DFT results

Formula	Case	Functional	Remark	Result
α-cristobalite SiO2(101) with 4.9 single silanols per nm²	surface O atom (bonded to H and Si, and to Al of the adsorbate; 0.2 Å above the adsorbate-free surface's top heavy atom) beside the adsorbed product of the step O-SiMe3* + Al2Me6 → O-Al2Me5* + SiMe4 (earlier: SiMe3(NMe2) binds at O-H and loses NMe2 as HNMe2), coverage 0.61 per nm²	HSE06 ΔSCF on r²SCAN+rVV10 geometries	its lab check passed, but had no case like this; the product may have lower forms	O 1s BE (vs. E_vac of the adsorbate-free surface, one-point calibration to experiment) 540.03 eV; binding energy offset of the oxygen 1s photoemission peak from the substrate's own peak 2.08 eV
gaseous ZrCl4(thf)	name: tetrachloro(tetrahydrofuran)zirconium	ωB97M-V//ωB97X-D3(BJ)	-	contribution of zirconium 4d atomic orbitals to the molecular orbital holding the excess electron in the relaxed anion 74 %; contribution of chlorine 3p atomic orbitals to the molecular orbital holding the excess electron in the relaxed anion 16 %; excess-electron orbital weight outside the occupied free-atom shells (relaxed anion) 11 %; excess-electron orbital RMS radius (optimised anion) 1.6 Å